r²SCAN+U run on α-MoNiO4 (C2/m), (0 0 1) slab, outermost layer O (out of 3 O), subsurface Mo and, on the other side, outermost layer 2 O, subsurface Ni, 2 O (out of 3 O) and 2 Mo finished: mean surface energy = 0.73 J/m², filled surface states above valence top = 0.25 eV, empty surface states below conduction bottom = 0.30 eV, mean tensile surface stress averaged over directions = -1.1 N/m
r²SCAN+U run on LiCaUF8 (I-4), (110) surface, ending in F over Ca and, on the other side, ending in F over F and F finished: mean surface energy = 0.38 J/m², filled surface states above valence top = 0.61 eV, mean tensile surface stress averaged over directions = -0.6 N/m
r2SCAN meta-GGA run on CoIr3 (C2/m), (1 0 0) slab, outermost layer CoIr, subsurface 2 Ir and, on the other side, outermost layer 2 Ir, subsurface CoIr finished: mean surface energy = 2.46 J/m², mean tensile surface stress averaged over directions = 3.6 N/m
r2SCAN meta-GGA run on As4HfY3 (Cmmm), (0 1 0) slab, outermost layer YHfAs2, subsurface As and, on the other side, outermost layer Y2As, subsurface As finished: mean surface energy = 0.75 J/m², mean tensile surface stress averaged over directions = 1.5 N/m
r2SCAN meta-GGA run on AgCe5Sn3 (P6_3/mcm), (10-11) slab, outermost layer Sn, subsurface Ce and, on the other side, outermost layer Ce, subsurface Ag finished: mean surface energy = 0.97 J/m², mean tensile surface stress averaged over directions = 1.3 N/m
r2SCAN meta-GGA run on ScV2Al20 (Fd-3m), (100) surface, ending in Sc (out of ScAl4) over 4 Al and, on the other side, ending in 2 Al over 4 Al (out of ScAl4) and 2 Al finished: mean surface energy = 1.19 J/m², mean tensile surface stress averaged over directions = 2.7 N/m
r2SCAN meta-GGA run on CuMnPt2 (P4/mmm), (1 0 0) slab, outermost layer PtCu, subsurface MnPt and, on the other side, outermost layer MnPt, subsurface PtCu finished: mean surface energy = 2.03 J/m², mean tensile surface stress averaged over directions = 1.8 N/m
r2SCAN meta-GGA run on CuMg3RhY3Zn (P-6), (10-10) slab, outermost layer half a layer of Mg, subsurface Zn and, on the other side, outermost layer half a layer of Mg, subsurface MgCu finished: mean surface energy = 1.10 J/m², mean tensile surface stress averaged over directions = 0.5 N/m
r2SCAN meta-GGA run on B2CNdRh2 (I4/mmm), (0 0 1) slab, outermost layer NdC, subsurface B and, on the other side, outermost layer B, subsurface 2 Rh finished: mean surface energy = 1.95 J/m², mean tensile surface stress averaged over directions = 1.4 N/m
r2SCAN meta-GGA run on Ga2MgO8V3 (C2/m), (1 1 0) slab, outermost layer Ga, subsurface 3 O and, on the other side, outermost layer V, subsurface Ga finished: mean surface energy = 1.75 J/m², mean tensile surface stress averaged over directions = 0.3 N/m
r2SCAN meta-GGA run on Mn3Pt (P-4m2), (0 0 1) slab, outermost layer Mn, subsurface Mn and, on the other side, outermost layer MnPt, subsurface Mn finished: mean surface energy = 1.91 J/m², mean tensile surface stress averaged over directions = 0.7 N/m
r2SCAN meta-GGA run on cubic Laves phase Al2La, (1 1 0) slab, outermost layer Al, subsurface LaAl and, on the other side, outermost layer LaAl, subsurface Al finished: mean surface energy = 1.23 J/m², mean tensile surface stress averaged over directions = 1.1 N/m
r²SCAN+rVV10 run on BeCdSn2As4 (I-4), (101) surface, ending in half a plane of Cd over As finished: mean surface energy = 0.90 J/m², mean tensile surface stress averaged over directions = 1.2 N/m
r2SCAN meta-GGA run on Ca2ZrTiN4 (P2/m), (10-1) surface, ending in N over CaTi and, on the other side, ending in N over CaZr finished: mean surface energy = 0.93 J/m², mean tensile surface stress averaged over directions = 2.1 N/m
r2SCAN meta-GGA run on willemite-type GeO4Zn2, (10-11) slab, outermost layer O (out of ZnO), subsurface Zn, Zn, O, Ge, 2 O and O and, on the other side, outermost layer O, subsurface Zn, Ge, O, Zn (out of ZnO) and 2 O finished: mean surface energy = 1.22 J/m², filled surface states above valence top = 0.77 eV, mean tensile surface stress averaged over directions = 0.2 N/m
r2SCAN meta-GGA run on N4Ti6Zn (Cmcm), (1 3 0) slab, outermost layer 2 Zn, subsurface 3 Ti and, on the other side, outermost layer 3 Ti, subsurface 2 N finished: mean surface energy = 1.92 J/m², mean tensile surface stress averaged over directions = 3.0 N/m
r²SCAN+rVV10 run on MgGa2TeSe3 (P1), (001) surface, ending in half a plane of Ga over Te and, on the other side, ending in half a plane of Ga over 2 Se finished: mean surface energy = 0.77 J/m², filled surface states above valence top = 0.55 eV, empty surface states below conduction bottom = 0.80 eV, mean tensile surface stress averaged over directions = 0.6 N/m
r2SCAN meta-GGA run on Ba2LaO6Ru (C2/m), (1 0 0) slab, outermost layer 2 O, subsurface LaRu and, on the other side, outermost layer O, subsurface 2 Ba finished: mean surface energy = 0.93 J/m², mean tensile surface stress averaged over directions = 1.2 N/m
r2SCAN meta-GGA run on Ba3Ga4O9 (P-1), (0 1 0) slab, outermost layer O, subsurface 2 Ga and, on the other side, outermost layer Ba, subsurface O finished: mean surface energy = 0.90 J/m², filled surface states above valence top = 0.32 eV, mean tensile surface stress averaged over directions = -0.1 N/m
r²SCAN+rVV10 run on AsSe4Te (C2/m), (2 0 1) slab, outermost layer half a layer of Se, subsurface As and, on the other side, outermost layer half a layer of Se, subsurface Se and Te finished: mean surface energy = 0.27 J/m², mean tensile surface stress averaged over directions = -1.2 N/m
r2SCAN meta-GGA run on B4Co4La (P4_2/n), (1 0 0) slab, outermost layer Co, subsurface Co and B and, on the other side, outermost layer La, subsurface Co finished: mean surface energy = 1.97 J/m², mean tensile surface stress averaged over directions = 0.8 N/m
r2SCAN meta-GGA run on Ag2Al2S3Se (C2), (2 0 -1) slab, outermost layer Ag, subsurface S and, on the other side, outermost layer S, subsurface Al finished: mean surface energy = 0.50 J/m², mean tensile surface stress averaged over directions = -0.1 N/m
r2SCAN meta-GGA run on cubic CuIr2S4, (1 0 0) slab, outermost layer Cu, subsurface 2 S and, on the other side, outermost layer 2 S, subsurface 2 Ir finished: mean surface energy = 0.92 J/m², mean tensile surface stress averaged over directions = -0.8 N/m
r2SCAN meta-GGA run on MgPdY (P-62m), (0001) slab, outermost layer Y3Pd, subsurface Mg3Pd2 and, on the other side, outermost layer Mg3Pd2, subsurface Y3Pd finished: mean surface energy = 1.13 J/m², mean tensile surface stress averaged over directions = 0.7 N/m